Simulation summary

1. tetragonal Sn2Pd9Hf (P4/mmm, #123), Hf_Pd^{×} (site 1 of 4), 24-atom cell, chemical potentials of the pure elements: r2SCAN defect formation energy 2.0 eV
2. Mg4Sn3GeN8 (P1): PET-OMAD-S (machine-learned potential) transverse elastic wave velocity in the polycrystal 3.654 km s⁻¹, Debye temperature from elastic wave velocities 510.9 K
3. trigonal NbTaCN (P3m1, #156), Vac_C^{×} (site 3 of 3), simulation box of 48 atoms: r2SCAN density of states N(E) averaged over approximately E_F ± 0.4 eV 0.367 states/eV per atom
4. rhombohedral MoCo2Si3 (R3m, #160): evGW0@r²SCAN calculated widest DOS gap near the Fermi level E_F 0.594 eV, calculated energy gap between occupied and unoccupied states 0.594 eV
5. tetragonal ordered Cd0.2Zn0.8Te (I-4, #82), Vac_Zn^{×}, 30-atom cell, chemical potentials of the pure elements: LDA (remark: doubtful: it includes the strain energy of another functional's geometry) defect formation energy 2.5 eV
6. monoclinic Al3PAs2 (C2, #5): LDA CBM effective mass 0.30 m_e
7. Ba3Ge4 (Immm), (010) surface, 12.4 Å film: PBEsol work function Φ 3.3 eV
8. monoclinic Sc5GeS5 (C2/m, #12), Se_S (site 2 of 3), substituted fraction x = 1/20: r²SCAN+SOC (remark: doubtful: it includes the strain energy of another functional's geometry) energy of substitution 0.5 eV